r2SCAN predicts that AuRb$_2$H$_3$ (C2/c, monoclinic) has a hole effective mass along [010] of 1.4 m_0, a hole effective mass at 13° from the normal to the bc plane of 2.9 m_0 and a m$_h$* (13° from c) of 7.3 m_0.

r2SCAN+rVV10 predicts that C$_{11}$H$_{19}$N$_3$O$_3$ (P1, triclinic) has a hole effective mass at 27 degrees from the crystallographic a direction of 6.7 m_0, an effective mass of holes at an angle of 10° to [10$\bar{1}$] of 10 m_0 and a hole effective mass at 10° from the normal to the ac plane of 29 m_0.

r2SCAN predicts that SrYGa (Pnma) has a hole effective mass along [010] of 0.19 m_0, a c-axis hole mass m$_h$,c of 1.1 m_0 and a hole effective mass along the a axis of 2.2 m_0.

r2SCAN+rVV10 gives SrBaAsH (P6$_3$mc, hexagonal) an effective mass of holes in the a–b plane of 2.2 m_0 and a c-axis hole mass m$_h$,c of 2.3 m_0.

r2SCAN predicts that Ga$_2$CsP$_5$O$_{16}$ (Pc, monoclinic) has a m$_h$* (3° from c) of 7.2 m_0 and a hole effective mass along [010] of 10 m_0.

r2SCAN+rVV10 predicts that CoSc7Br12 (R-3) has an effective mass of holes in the a–b plane of 4.5 m_0 and a c-axis hole mass m$_h$,c of 3.9 m_0.

r2SCAN gives KYbSiS4 (P21) a hole effective mass along [010] of 0.46 m_0 and a hole effective mass at 2 degrees from the crystallographic a direction of 7.8 m_0.

r2SCAN+U predicts that IrNiNaO$_4$ (Imma, orthorhombic) has a hole effective mass along [010] of 0.64 m_0, a hole effective mass along the a axis of 6.1 m_0 and a c-axis hole mass m$_h$,c of 46 m_0.

r2SCAN+rVV10 predicts that PtBaS$_2$ (Cmcm, orthorhombic) has a c-axis hole mass m$_h$,c of 0.27 m_0 and a hole effective mass along the a axis of 7.7 m_0.

r2SCAN+rVV10 predicts that C2H7N7 (Pnma) has a hole effective mass along [010] of 2.5 m_0.

r2SCAN predicts that orthorhombic calcium silicon nitride has a hole effective mass along [010] of 2.1 m_0, a c-axis hole mass m$_h$,c of 2.4 m_0 and a hole effective mass along the a axis of 11 m_0.

r2SCAN gives monoclinic Na3Eu(PO4)2 (C2/m) a hole effective mass along the a axis of 3.9 m_0 and a hole effective mass along [010] of 5.9 m_0.

r2SCAN+rVV10 predicts that zinc indium telluride (I$\bar{4}$2m, tetragonal) has an effective mass of holes in the a–b plane of 0.45 m_0 and a c-axis hole mass m$_h$,c of 0.53 m_0.

r2SCAN gives TlYB$_2$O$_6$ (R$\bar{3}$, rhombohedral) an effective mass of holes in the a–b plane of 1.3 m_0 and a c-axis hole mass m$_h$,c of 2.7 m_0.

r2SCAN+rVV10 predicts that CsPaOS2 (P21/m) has an effective mass of holes at 4° to the ab-plane normal of 2.2 m_0, a hole effective mass along [010] of 2.5 m_0 and a hole effective mass at 4 degrees from the crystallographic a direction of 12 m_0.

r2SCAN gives Na3Sc2AlSe6 (C2/m) a hole effective mass along the a axis of 0.52 m_0, a hole effective mass along [010] of 0.53 m_0 and a hole effective mass perpendicular to the ab plane of 5.9 m_0.

r2SCAN predicts that Pb$_4$NaRb$_3$ (Cmcm, orthorhombic) has a hole effective mass along the a axis of 0.089 m_0 and a c-axis hole mass m$_h$,c of 1.5 m_0.

r2SCAN+U+rVV10 predicts that CrInPbCl$_6$ (P312, trigonal) has an effective mass of holes in the a–b plane of 1.5 m_0 and a c-axis hole mass m$_h$,c of 3.8 m_0.

r2SCAN+rVV10 gives C$_{19}$H$_{13}$Cl$_2$NO$_2$S (P$\bar{1}$, triclinic) a hole effective mass at 19° from the normal to the ac plane of 33 m_0.

r2SCAN gives lanthanum borate (Ama2, orthorhombic) a hole effective mass along the a axis of 0.51 m_0, a hole effective mass along [010] of 4.1 m_0 and a c-axis hole mass m$_h$,c of 4.6 m_0.

r2SCAN+rVV10 predicts that TlRb$_2$CsCl$_6$ (R$\bar{3}$, rhombohedral) has an effective mass of holes in the a–b plane of 8.4 m_0 and a c-axis hole mass m$_h$,c of 10 m_0.

r2SCAN+rVV10 predicts that monoclinic US2Br2 (C2/m) has a hole effective mass along the a axis of 30 m_0.

r2SCAN+rVV10 gives Sr2InGaTe5 (Cmc21) a c-axis hole mass m$_h$,c of 0.52 m_0, a hole effective mass along the a axis of 1.2 m_0 and a hole effective mass along [010] of 1.9 m_0.

r2SCAN gives Ba3VO6 (Cmc21) a c-axis hole mass m$_h$,c of 1.5 m_0.

r2SCAN+rVV10 predicts that Cr$_2$N$_9$H$_{24}$I$_3$ (P6$_3$/mmc, hexagonal) has a c-axis hole mass m$_h$,c of 20 m_0.

r2SCAN predicts that AlBiSr$_3$O$_6$ (P2$_1$/c, monoclinic) has a hole effective mass at 7 degrees from the crystallographic a direction of 0.83 m_0 and an effective mass of holes at 7° to the ab-plane normal of 0.89 m_0.

r2SCAN+rVV10 gives RbNaIn2Br6 (R3) an effective mass of holes in the a–b plane of 1.6 m_0 and a c-axis hole mass m$_h$,c of 1.9 m_0.

r2SCAN+rVV10 predicts that YTlSe$_2$ (P6$_3$/mmc, hexagonal) has an effective mass of holes in the a–b plane of 0.46 m_0 and a c-axis hole mass m$_h$,c of 0.18 m_0.

r2SCAN+U predicts that BaCoAs$_2$O$_8$ (R$\bar{3}$, rhombohedral) has an effective mass of holes in the a–b plane of 9.3 m_0 and a c-axis hole mass m$_h$,c of 48 m_0.

r2SCAN+rVV10 predicts that C$_2$H$_8$NO$_3$P (P2$_1$2$_1$2$_1$, orthorhombic) has a hole effective mass along [010] of 5.1 m_0, a c-axis hole mass m$_h$,c of 5.3 m_0 and a hole effective mass along the a axis of 9.8 m_0.

r2SCAN gives Rb$_2$K$_2$O$_5$N$_2$ (Immm, orthorhombic) a hole effective mass along the a axis of 0.71 m_0 and a hole effective mass along [010] of 16 m_0.

r2SCAN gives Na2InGaF6 (R3) an effective mass of holes in the a–b plane of 3.7 m_0 and a c-axis hole mass m$_h$,c of 7.8 m_0.